Computed values

- α1-Cr$_2$O$_7$P$_2$ [C2/c, no. 15]: DFT-HSE06 theoretical bandgap 4.18 eV
- Al$_2$CaO$_4$ [P2$_1$/m, no. 11]: GW (G0W0@r2SCAN) theoretical bandgap 8.22 eV
- AgTe [C2/m, no. 12]: DFT-HSE06 theoretical bandgap 0.00 eV; vs experiment: AgTe (orthorhombic, Pnma): band gap = 0.73 eV
- CrFe$_2$K$_2$Se$_4$ [C2/m, no. 12]: DFT-HSE06 theoretical bandgap 1.53 eV
- C$_{14}$H$_{18}$BrNO$_4$S [P2$_1$, no. 4]: DFT-HSE06 theoretical bandgap 5.23 eV
- PaSbTe [P4/nmm, no. 129]: r2SCAN+rVV10 theoretical bandgap 0.00 eV
- F$_6$Fr$_2$NaRu [Fm-3m, no. 225]: DFT-HSE06 theoretical bandgap 2.66 eV
- Ba$_2$FeO$_6$Sc [Fm-3m, no. 225]: DFT-HSE06 theoretical bandgap 2.16 eV
- Pu2O3 [P-3m1]: DFT-HSE06 theoretical bandgap 2.17 eV
- Cl$_4$CuRb [P2$_1$/c, no. 14]: DFT-HSE06 theoretical bandgap 1.90 eV
- N$_3$ScW [P2$_1$/m, no. 11]: GW (G0W0@r2SCAN) theoretical bandgap 2.66 eV
- Br$_6$CaInY [P-31c, no. 163]: r2SCAN+rVV10 theoretical bandgap 3.16 eV
- La$_2$Pd$_3$RhSb$_4$ [P-4m2, no. 115]: DFT-r2SCAN theoretical bandgap 0.00 eV
- Ba$_{15}$CaSr$_4$ [P4/mmm, no. 123]: DFT-r2SCAN theoretical bandgap 0.00 eV
- GeRh$_2$Y [I4/mmm, no. 139]: DFT-r2SCAN theoretical bandgap 0.00 eV
- Sb$_8$Se$_9$ [R-3m, no. 166]: DFT-HSE06 theoretical bandgap 0.00 eV
- Ag$_3$P$_2$S$_8$Y [C2/c, no. 15]: DFT-HSE06 theoretical bandgap 3.00 eV
- C$_5$H$_4$ClNO$_3$S [P2$_1$/c, no. 14]: DFT-HSE06 theoretical bandgap 4.28 eV
- Ba$_3$CdO$_9$Pu$_2$ [P-3m1, no. 164]: DFT-r2SCAN theoretical bandgap 1.10 eV
- O$_{13}$S$_4$Sr [C2/c, no. 15]: DFT-HSE06 theoretical bandgap 7.05 eV
- C10H16O [P21]: DFT-HSE06 theoretical bandgap 5.42 eV
- Er$_2$O$_4$SSi [Cmce, no. 64]: DFT-HSE06 (remark: 4f levels left out) theoretical bandgap 3.85 eV
- AlGa$_3$N$_4$ [Pm, no. 6]: DFT-HSE06 theoretical bandgap 3.72 eV; vs experiment: Al0.25Ga0.75N (alloy, amorphous): optical gap = 4.1 eV (film, from transmission cutoff near 300 nm, UV-visible transmission)
- C$_{14}$H$_{12}$CuN$_6$O$_2$S$_2$ [P-1, no. 2]: DFT-HSE06 theoretical bandgap 2.89 eV
- Br$_5$CdCsSr [C2/c, no. 15]: DFT-HSE06 theoretical bandgap 4.67 eV
- InPd$_2$SbTi$_2$ [I-42d, no. 122]: DFT-HSE06 theoretical bandgap 0.73 eV
- H$_7$O$_9$P$_3$Rb$_2$ [P-1, no. 2]: DFT-HSE06 theoretical bandgap 8.12 eV
- AlCuHg$_2$Te$_4$ [Pmn2$_1$, no. 31]: DFT-HSE06 theoretical bandgap 1.01 eV
- Ga$_3$Sc$_{10}$Te$_3$ [P-62m, no. 189]: DFT-r2SCAN theoretical bandgap 0.00 eV
- Br$_3$H$_2$INp$_2$ [P3m1, no. 156]: DFT-HSE06 theoretical bandgap 3.21 eV
- BrCs$_2$F$_6$Na [I4/mmm, no. 139]: DFT-HSE06 theoretical bandgap 4.69 eV
- Cl$_6$PdTl [C2/m, no. 12]: DFT-HSE06 theoretical bandgap 1.14 eV